La5Y3Sb8 (R-3m); HSEsol; theoretical band gap 0.00 eV
La2Y3PdPt (P-1); r2SCAN meta-GGA; lattice constant a 6.650 Å; lattice constant b 7.538 Å; lattice constant c 8.778 Å; density 7.032 g/cm³; mean distance to the nearest neighbour 2.923 Å; shortest distance from Y to its first shell of neighbours 2.847 Å
ScSbSe3, two-dimensional structure, biaxially strained in plane by -0.8%; DFT-LDA (remark: doubtful); electron affinity 5.34 eV
KLi3Ta4O12 (Im-3); DFT (PBEsol); lowest optical phonon at the zone centre (negative if imaginary) 55.28 cm⁻¹; mean electronic relative permittivity 5.595; long-wavelength refractive index (mean over directions) 2.365; birefringence (extraordinary less ordinary index) 0.000
Mg4RhPd2Ag (R-3m); SevenNet-0 (machine-learned potential); volume 16.5 Å³ per atom
Sc8TeO3 (I4mm); DFT (PBEsol); formation energy -1.61 eV per atom
BaAg2IrF8 (P2/m); SOGGA; magnetic moment 0.08 μB per atom
H6VO3F3 (R3m); HSE06 hybrid DFT; largest spin moment on one atom 1.873 μB; median energy of the optical transitions 15.78 eV
InAl4PAs4 (R3m); MACE-MPA-0 (machine-learned potential); shear modulus (Hill average) 31.54 GPa; Young's modulus (Hill average) 83.16 GPa; elastic constant C11 129.7 GPa; elastic constant C12 55.66 GPa; elastic constant C13 44.72 GPa; elastic constant C33 136.8 GPa
VTi2Pt2S10 (P-3m1); rev-vdW-DF2; density of states within about 0.4 eV of the Fermi level 0.344 states/eV per atom; spin polarisation near the Fermi level 33.04 %; largest spin moment on one atom 1.090 μB
Sc2MnCuSn4 (Amm2), with the lattice vectors of Sc2MnCuGa4; DFT-LDA; theoretical band gap 0.00 eV
C14H4S12 (P-1), under biaxial strain of -3% in the (001) plane, other dimensions fixed; mTASK; hole mass (harmonic mean over directions) 2.074 m_e
SrRhNiBiSb (P4/nmm), shear strain of +4.5% between the [100] and [001] directions; r2SCAN meta-GGA; mean distance to the nearest neighbour 2.721 Å; shortest distance from Bi to its first shell of neighbours 2.666 Å; longest distance from Bi to its first shell of neighbours 2.721 Å
Cd3SbBr3 (Pm); HSE06 hybrid DFT; theoretical band gap 1.31 eV
PdNi2In (I-4m2); AM05; density of states within about 0.2 eV of the Fermi level 1.251 states/eV per atom; mean Fermi velocity 2.125 10⁵ m/s
2H-WTe2 (P63/mmc), +1.5% uniaxial strain along [11-20], other dimensions held; rev-vdW-DF2; median energy of the optical transitions 3.221 eV; energy relative to the unstrained cell 2.232 meV/atom; uniaxial stress, positive in tension 1.879 GPa